Computed values

Within optB86b-vdW, TaMoC₂ (P4/mmm) is found to have a density of states within about 0.2 eV of the Fermi energy of 0.468 states/eV per atom, a Fermi-surface average of vF of 6.762 10⁵ m/s, a Voigt–Reuss–Hill shear modulus of 201.8 GPa, a Hill-averaged Young's modulus of 504.7 GPa, an elastic constant C11 of 601.7 GPa and an elastic constant C12 of 293.7 GPa.
CuWMoAl (F-43m) (on the lattice of TiWMoAl) was studied in LDA, where its density of states within about 0.2 eV of the Fermi energy equals 0.567 states/eV per atom and its Fermi-surface average of vF equals 5.058 10⁵ m/s.
Pt₂PdNiGe₄ (Pm) was studied in rSCAN (remark: doubtful: it includes the strain energy of another functional's geometry), where its ΔHf equals -0.39 eV/atom.
Within GGA-PBEsol, GaAlB2N4 (Cm) (+1.5% uniaxial strain along [001]) is found to have an E_strain of 2.688 meV/atom and a uniaxial stress σ (positive in tension) of 7.119 GPa.